Calculated properties

Crystal & System & Theory & Remark & E_seg relative to a substitutional site in bulk Ru (negative if bound) [eV] \\
\hline
vanadium at the (10-12)[1-210] symmetric tilt grain boundary in hcp ruthenium & replacing Ru at the most compressed boundary site, coverage of one solute atom per 0.69 nm² & r²SCAN & this method missed its lab check & -0.42 \\